Simulation summary

Ni2Cu4SnSb7 [Pm, no. 6] / SOGGA11 (remark: doubtful: it includes the strain energy of another functional's geometry) / energy of mixing from NiCu2Sn4 and NiCu2Sb4 in the R-3m structure: 47.29 meV/atom